With r²SCAN+rVV10, we obtain for AlN, layered hexagonal, buckling suppressed by constraint, Gd dopant on 16.7% of cation sites (Al40Gd8N48 SQS supercell, one configuration, coherent with wurtzite (0001) at -3% biaxial strain) (remark: not checked against measurements) a lattice parameter a of 3.131 Å and a lattice constant c of 5.745 Å.
Calculations on the gas-phase ion-pair dissociation e⁻ + SOBr2 → SOBr⁺ + Br⁻ + e⁻ with ωB97M-V//ωB97X-D3(BJ) (remark: not checked against measurements) yield a minimum energy thermochemically required for the reaction at 0 K of 7.65 eV.
With RPA@PBEsol//r²SCAN+rVV10, we obtain for atomic O adsorbed on bare cubic TaN(100), distorted (coverage 0.65 per nm²) (remark: not checked against measurements; the RPA's k-mesh may be too coarse; distant slab atoms move, so it may depend on the cell's size; the thin slab distorts; the surface is metastable, as it has a lower form; a bond of the surface opens) a ΔE_ads (negative means binding) of -5.85 eV.
Calculations on HfCl4 adsorbed on a full inhibitor layer of diethyl disulfide (bound by Et2S2 → 2 C2H5S*; 2.5 per nm²), less one molecule per cell, on pristine Ru(0001) (lateral cell area: 1.57 nm²) with transition-state theory on rev-vdW-DF2//r²SCAN+rVV10 (remark: not checked against measurements; with estimated vibrations) yield an Arrhenius activation energy Ea,des for desorption of the intact molecule, T = 250 °C of 2.58 eV, a base-10 logarithm of the rate constant for desorption of the intact molecule in s⁻¹ at 150 °C of -13.1, a base-10 logarithm of the rate constant for desorption of the intact molecule in s⁻¹ at 250 °C of -7.3 and a base-10 logarithm of the rate constant for desorption of the intact molecule in s⁻¹ at 350 °C of -3.3.
With DFT (PBEsol), we obtain for the step along [1-10] on the (110) surface of MoSi2 (C11b structure, unreconstructed, one layer high, from the vicinal (1 1 -1) surface with terraces 7.8 Å wide, second lowest-energy edge termination in PBEsol at midway chemical potentials, whose least coordinated atom is Si with 5 neighbours, stoichiometric, for the Mo atom with 7 neighbours within 3.13 Å) a z − z_bulk (z along the outward normal of the vicinal surface) of -0.09 Å, a mean bond strain with respect to the bulk crystal of -2.4 % and a centre of the occupied d band (εd − EF) of -2.30 eV.
With DFT (r2SCAN), we obtain for the CsCl-type RhAl(110) / O (3.2 atoms/nm²) / CsCl-type RhAl(110) stack (bottom-up layer sequence, 0° between close-packed rows) (remark: this method missed its lab check; an idealized interface; the parted faces rebuild) a work of separation for the easiest cleavage plane of 3.18 J/m².
With r²SCAN+rVV10, we obtain for Pca21-phase HfO2 with W on 6.25% and vacancies on 3.12% of the cation sites, the vacancies compensating the dopant charge (stress-free, Hf29W2O64 SQS supercell, one configuration) (remark: not checked against measurements) a direction-averaged optical permittivity of 4.85.
Calculations on SiCl adsorbed at the Si-terminated (011) face of MnP-structured RhSi, with axes b < a < c with rev-vdW-DF2 (remark: this method missed its lab check) yield a formation energy relative to SiH4(g), HCl(g) and H2(g) of -1.59 eV.
With DFT (r2SCAN), we obtain for the titanium-nitrogen pair (TiHf–NO) in monoclinic HfO2 (space group P21/c) (charge +2, at a 3-fold site of O, C1 symmetry, local vibrational mode: the only one, mainly a stretch of O-N) a fractional contribution of the defect's nitrogen atom to the kinetic energy of the mode of 0.54 and a squared amplitude of the normalised mass-weighted eigenvector on one O atom at a distance of 1.38 Å from the defect N of 0.45.
Calculations on a C atom (in CF2; bonded to 2 F, and to 2 Si of the surface) of reacted CF2 (inserted into a surface Si-Si bond) on Si(100)-(2×1), with one Cl on each dimer atom (coverage 0.85 per nm²) with HSE06 ΔSCF on r²SCAN+rVV10 geometries (remark: not checked against measurements; other products may be lower) yield a C 1s binding energy shift relative to C bonded to 2 F in gas-phase CF2 of -5.48 eV.
With rev-vdW-DF2 with HSE06 band edges, we obtain for Sb on Al's site in YAG (Y3Al5O12) (space group Ia-3d) (on the 16a site with 6 O neighbours at a mean 1.92 Å, with the pure elements as reservoirs) (remark: not checked against measurements) a formation energy ΔEf with the Fermi level at the center of the bandgap of 5.80 eV and a most stable charge state with the Fermi level at midgap of 2 e.
With r²SCAN+rVV10, we obtain for m-HfO2 (space group P21/c) with substitutional Sc at 6.25% of cation sites and F at 3.12% of anion sites (stress-free, Hf30Sc2O62F2 SQS supercell, one configuration) an effective coordination number of F of 2.9 and a mean interatomic distance from F to its bonded neighbors of 2.176 Å.
With HISS, we obtain for a Si_3≡C• defect near the interface of SiO2 on the polar faces of 4H-SiC (0.8 Å into the 4H-SiC from interface 2, the C face, (000-1), of 4H-SiC against SiO2, total charge +1, reaction: C-H → bare C + H in a nearby bond) (remark: one path at one site in one model; the bonds that change differ from those named; the same calculation in HSE06 missed its lab check) an energy of the transition state relative to the neutral passivated site alone and a hole at the valence edge of 4H-SiC of 3.15 eV and an energy of the final state relative to the neutral passivated site alone and a hole at the valence edge of 4H-SiC of 1.93 eV.
Calculations on the reaction SiF2Cl(g) + e⁻ → SiF2(g) + Cl⁻(g) with ωB97M-V//ωB97X-D3(BJ) (remark: not checked against measurements) yield a minimum energy thermochemically required for the reaction at 0 K of -1.12 eV.
Calculations on the elementary step AlCl3F* + * → AlCl3* + F* on Al3Ti(110) with Al termination with harmonic transition-state theory on r²SCAN+rVV10//rev-vdW-DF2 (remark: the same calculation in rev-vdW-DF2 missed its lab check on barriers) yield a log10 of the forward rate coefficient in s⁻¹ at 200 °C of 9.7, a log10 of the forward rate coefficient in s⁻¹ at 300 °C of 10.3, a log10 of the forward rate coefficient in s⁻¹ at 400 °C of 10.7 and a lg(k_rev/s⁻¹) at 300 °C, site-normalised, unit coverages of 9.6.
Calculations on an H atom (of a hydroxyl; nearest O at 0.984 and 1.71 Å; its O has Ga at 1.96 Å (which has 4 O), Zn at 2.16 Å (4 O), Ga at 2.17 Å (5 O)) at interstitial H (charge -1; as a hydroxyl; nearest metals Zn at 2.3 Å, Ga at 2.3 Å, Ga at 2.5 Å, Ga at 2.6 Å and Zn at 2.9 Å) in amorphous InGaZnO4 with LAK on r²SCAN geometries (remark: such values missed their lab check, which had only other elements; a learned potential made the glass; it may ionize in a larger cell; metals trap two of the electrons, and in HSE06 such forms are almost never as stable as charge +1) yield a ²H quadrupole coupling constant C_Q of 0.232 MHz and a η (EFG) of 0.02.
Calculations on the reaction [C2H3O2]* + Ru(EtCp)(NC4H4) → EtCp* + [C2H3O2]Ru(NC4H4) (Ru(EtCp)(NC4H4) = (ethylcyclopentadienyl)(pyrrolyl)ruthenium) at a full inhibitor layer of acetic acid (bound by AcOH + OH* → C2H3O2* + H2O; 0.7 per nm²) on methylated amorphous SiO2 (a model of SiOCH), with 2.8 Si-CH3 and 1.4 OH per nm² (1.45 nm² cell, gas at 10 Pa) with transition-state theory on r²SCAN+rVV10 (remark: not checked against measurements; a higher saddle may lie on the way; from a constrained structure, not a true saddle; one patch of a glass that a learned potential made; the by-product is still bonded; the constraint may raise the top; the slab may have a lower form; with estimated vibrations) yield a common logarithm of the net per-site reaction rate in s⁻¹ at 150 °C, competition from other reactions ignored of -40.5, a common logarithm of the net per-site reaction rate in s⁻¹ at 250 °C, competition from other reactions ignored of -33.2 and a common logarithm of the net per-site reaction rate in s⁻¹ at 350 °C, competition from other reactions ignored of -28.2.
With DFT (r2SCAN), we obtain for CsCl-type RhAl(110) capped with a thin melt-quenched Al2O3 layer (layer areal density 50 atoms/nm², average of 2 samples, 100 Å² in-plane cell) (remark: not checked against measurements; a learned potential made the layer; a wider cell would probably scatter more) a fraction of reflected electrons with conserved in-plane wavevector of 0.76 and an electron interband reflection coefficient of 0.16.
With DFT (PBEsol), we obtain for In2Pt8As (space group P4/mmm) (DFT-r2SCAN optimised crystal structure) an areal ballistic conductance for transport normal to the (001) plane of 0.317 ×10¹⁵ S/m², an areal ballistic conductance for transport normal to the (100) plane of 0.353 ×10¹⁵ S/m², an areal ballistic conductance for transport normal to the (110) plane of 0.362 ×10¹⁵ S/m², an areal ballistic conductance for transport normal to the (101) plane of 0.354 ×10¹⁵ S/m² and an areal ballistic conductance for transport normal to the (111) plane of 0.361 ×10¹⁵ S/m².
With DFT (r2SCAN), we obtain for N on Se's site next to interstitial H in 2H-WSe2 (space group P63/mmc) (2H polytype, at the measured lattice, charge 0, atom: W with 1 N at 2.10 Å and 5 Se at 2.53 Å, 2.1 Å from the defect) a ground-state partial charge on tungsten from Bader analysis of 1.27 e and a W Bader charge variation ΔQ with respect to the perfect lattice of 0.17 e.
With DFT (r2SCAN), we obtain for a Ga atom (bonded to 5 O; 3.43 Å from the defect) at interstitial H (charge -1; as H on metal; nearest metals In at 1.9 Å, In at 2.0 Å, Ga at 2.6 Å, In at 2.9 Å and Ga at 3.4 Å) in amorphous In-Ga-O with In:Ga = 1:1 (remark: such values missed their lab check; a learned potential made the glass; usually not the lowest form at this charge; includes a lasting rearrangement of the glass) a ⁷¹Ga quadrupolar coupling constant C_Q of -17.9 MHz and a η (EFG) of 0.54.
With DFT (PBEsol), we obtain for Sc/Nb co-substituted Pca2₁ HfO2 (Sc on 3.12% of cation sites, Nb on 3.12% of cation sites) (stress-free boundary conditions, one quasirandom Hf30ScNbO64 simulation cell, whole-cell polarization switching that swaps polar and spacer layers) (remark: not checked against measurements; another path to the same state is lower) a ferroelectric switching barrier of 84.1 meV per formula unit.
With scalar-relativistic r²SCAN, we obtain for a neutral V atom interacting with a neutral Sb atom in vacuum (lowest state found, a positive value means Sb is the positive end of the dipole) a permanent dipole moment (PDM) at R = 0.6 Å of -3.70 D, a permanent dipole moment (PDM) at R = 0.7 Å of -2.93 D, a permanent dipole moment (PDM) at R = 0.8 Å of -3.17 D, a permanent dipole moment (PDM) at R = 0.9 Å of -4.42 D, a permanent dipole moment (PDM) at R = 1 Å of -5.15 D and a permanent dipole moment (PDM) at R = 1.1 Å of -4.39 D.
With RPBE at r²SCAN's lattice, we obtain for C on O's site next to N on O's site in α-Al2O3 (space group R-3c) (charge +3, C1 symmetry, local vibrational mode: the highest of 2, shared by the defect's C and N) (remark: its lab check passed, but had no case like this) a harmonic wavenumber ν̃ of 1461 1/cm.